Q: What does r2SCAN on HSE06 geometries give for Si on Y's site next to a vacancy of Y in cubic Y2O3 in Ia-3 (charge -1, spin 1/2, on the Y site with 6 O at a mean 2.28 Å and the Y site with 6 O at a mean 2.28 Å, about C1 symmetry, nucleus: Y with 6 O at 2.24 to 2.35 Å, 5.32 Å from the atom with the most spin) (remark: this charge is never the stable one; the isotropic part lacks core polarization)?
A: The isotropic hyperfine constant a of yttrium-89 is -0.89 MHz and the ⁸⁹Y uniaxial hyperfine constant (A∥ − a$_{iso}$)/2 is -0.25 MHz.